First-principles data

With r2SCAN, we obtain for Ca2ScPt3Ge4 (P-4m2) a plasma frequency of 4.12 eV, a rms Fermi velocity of 5.19 ×10⁵ m/s, a resistivity times mean free path of 15.7 ×10⁻¹⁶ Ω m², a lowest plasma frequency of 3.12 eV, a highest plasma frequency of 4.53 eV and a resistivity times mean free path along best axis of 13.2 ×10⁻¹⁶ Ω m².

Calculations on tantalum rhodium indium antimonide (Ta2Rh2InSb) (I-42d, #122) with r2SCAN yield an elastic constant (C11) of 267 GPa, an elastic constant (C12) of 133 GPa, an elastic constant (C13) of 134 GPa, an elastic constant (C33) of 265 GPa, an elastic constant (C44) of 77.1 GPa and an elastic constant (C66) of 77.8 GPa.

Calculations on KRaBiTeO6 (P4/nmm, #129) with r2SCAN yield a distance to the next valence band of 0.00 eV.

With r2SCAN, we obtain for intermetallic Sr2IrPtSn4 (Amm2, #38) a mean Bader charge (Sr) of 1.37 e, a mean Bader charge (Ir) of -1.49 e, a mean Bader charge (Pt) of -1.47 e and a mean Bader charge (Sn) of 0.05 e.

Calculations on Fe2RhGa (F-43m) with r2SCAN yield a reflectance (450 nm) of 47 %, a reflectance (550 nm) of 55 %, a reflectance (633 nm) of 63 % and a reflectance (650 nm) of 63 %.

Calculations on SrInGa (Imm2) with r2SCAN yield a states at the Fermi level per eV per atom of its element (Sr 4d) of 0.17, a states at the Fermi level per eV per atom of its element (In 5s) of 0.028, a states at the Fermi level per eV per atom of its element (In 5p) of 0.18, a states at the Fermi level per eV per atom of its element (Ga 4s) of 0.051 and a states at the Fermi level per eV per atom of its element (Ga 4p) of 0.16.

Calculations on strontium cobalt oxide (SrCoO3) (P6_3/mmc, #194) with r2SCAN+U shifted to the HSE06 gap yield a refractive index at long wavelengths of 2.37, an electronic permittivity of 5.60, a refractive index at 589 nm of 2.56, a birefringence at long wavelengths of 0.308, a birefringence at 589 nm of 0.404 and an onset of direct absorption at 1 per μm of 2.72 eV.

Calculations on intermetallic Sr2Mg15In2 (R-3m, #166) with r2SCAN yield an interband ε2 (0.5 eV) of 126, an interband ε2 (0.75 eV) of 74, an interband ε2 (1 eV) of 66, an interband ε2 (1.25 eV) of 56, an interband ε2 (1.5 eV) of 46 and an interband ε2 (2 eV) of 19.